DFT results

monoclinic zirconia [P2_1/c], As-on-O substitution, site 4e at 0.43 0.17 0.66; DFT-HSE06 (remark: further charges may be stable); (3+/+) CTL above the VBM: 2.77 eV; (3+/+) CTL below the CBM: 2.49 eV; (+/−) CTL above the VBM: 3.54 eV; (+/−) CTL below the CBM: 1.71 eV
calcite-type gallium borate [R-3c], (01-12) slab, terminated by a half layer of BO over O; DFT-r2SCAN; surface formation energy: 1.28 J/m^2
Bi6MgO8(SO4)2 [C2], Bi vacancy, site 4c at 0.16 0.58 0.99; r2SCAN with HSE06 band edges; no. of unpaired electrons for defect charge +2: 1; no. of unpaired electrons for defect charge +1: 2; no. of unpaired electrons for defect charge 0: 1; no. of unpaired electrons for defect charge -1: 0.00; no. of unpaired electrons for defect charge -2: 1; no. of unpaired electrons for defect charge -3: 0.00
YbPb [P4/mmm], (001) surface, ending in half a plane of Yb over Pb; DFT-r2SCAN; surface formation energy: 1.01 J/m^2
V2O9Se2 [P2_1/c], Cl-on-O substitution, site 4e at 0.06 0.54 0.84; DFT-HSE06 (remark: further charges may be stable); (+/0) CTL above the VBM: 2.06 eV; (+/0) CTL below the CBM: 1.25 eV
ZrSiO4 (zirconium silicate), C interstitial migration, zircon-type, q = -2; RPA+ on r2SCAN's orbitals (remark: this method missed its lab check); barrier height for migration in the [1 0 0] direction: 1.46 eV
Al2SiO5 [Pnnm], interstitial Si; r2SCAN with HSE06 band edges; (4+/2+) CTL above the VBM: 1.52 eV; (4+/2+) CTL below the CBM: 5.31 eV; (2+/+) CTL above the VBM: 4.66 eV; (2+/+) CTL below the CBM: 2.17 eV; (+/0) CTL above the VBM: 4.87 eV; (+/0) CTL below the CBM: 1.95 eV
Fe3Rh4Zn [R-3m], (10-11) surface, ending in half a plane of Zn over Rh; DFT-r2SCAN; surface formation energy: 2.42 J/m^2
CaB4O7 [Pmn21], Li on Ca's site, in the growth that favours it most; r2SCAN with HSE06 band edges (remark: further charges may be stable); formation energy (EF = Eg/2): -0.90 eV
Si2N2O (disilicon dinitride oxide) [Cmc2_1], Sn interstitial migration, orthorhombic, q = 0; DFT-r2SCAN; ΔEm ([0 0 1] direction): 0.99 eV
Al2Cr3TiC2 [P3m1], (10-10) slab, terminated by Al (out of Cr2Al) over TiCr (out of TiCrAl) and 2 C and, on the other side, terminated by Al (out of TiCrAl) over 2 Cr (out of Cr2Al) and 2 C; DFT-r2SCAN; averaged surface energy E_surf: 1.95 J/m^2; mean tensile surface stress τ (in-plane average): 1.0 N/m
PtGeSe [Pca2_1], N-on-Se substitution, in the growth that favours it most; r2SCAN with HSE06 band edges; formation energy (charge 0, Fermi level at VBM): 3.72 eV; formation energy (charge -1, Fermi level at VBM): 4.14 eV
Sb2Te5 [C2/m], (20-1) slab, terminated by Te over Te and Sb, from the bulk band edges; DFT-HSE06; VBM depth below vacuum: 4.91 eV
2H-molybdenum disulfide, sulfur divacancy; DFT-r2SCAN; binding energy (Va_S⁰ + Va_S⁰ -> (Va_S–Va_S)⁰, energy cost of separating the pair): 0.07 eV; binding energy (Va_S⁻ + Va_S⁰ -> (Va_S–Va_S)⁻, energy cost of separating the pair): 0.13 eV
Sc3ZnAl3Ge2 [P-62m], (10-10) surface, ending in Sc over Ge; DFT-r2SCAN; electron work function: 3.38 eV
Sr7Nb6O21 [R-3], neutral Sr vacancy, site 3a at 0 0 0, Sr-rich; DFT-r2SCAN; defect formation energy (no ionic relaxation): 3.88 eV; change in net magnetic moment: 0.0 μ_B
Al3Cr4Sc2C3 [C2/c], (001) slab, terminated by Sc over 2 Cr; DFT-r2SCAN; electron work function: 3.61 eV
rhodonite (manganese metasilicate), (1-11) slab, terminated by O (out of MnO2) over Mn (out of MnSiO2), O (out of MnO), Mn (out of MnO), SiO2 (out of MnSiO2), O, MnO (out of MnO2) and MnSiO; r2SCAN+U; surface formation energy: 0.83 J/m^2
Sc7CoI12 [R-3], (10-10) slab, terminated by I over I, I (out of ScI), Sc (out of ScI), I, Sc, I, I, Sc and CoSc, from the bulk band edges; r2SCAN+rVV10; VBM depth below vacuum: 4.50 eV
GeO2 (germanium dioxide) [P3_121], In interstitial migration, α-quartz, q = +3; DFT-HSE06; ΔEm ([0 0 1] direction): 0.42 eV
Bi3AsS6 [Cmc2_1], (110) slab, terminated by S over Bi, from the bulk band edges; DFT-HSE06; VBM depth below vacuum: 5.90 eV
AlBiF6 [R-3], (11-20) slab, terminated by F over 2 F; DFT-r2SCAN; vertical relaxation of surface fluorine (negative towards the centre of the slab): -0.73 angstrom
HgPbP14 [Pnma], Hg vacancy; r2SCAN with HSE06 band edges (remark: further charges may be stable); emission linewidth at 300 K for electron capture by the 0 charge state: 0.40 eV
Y6SeO12 [R-3], Nd-on-Y substitution, in equilibrium with the phases into which the crystal would decompose; r2SCAN with HSE06 band edges (remark: further charges may be stable); formation energy (EF = Eg/2): 0.60 eV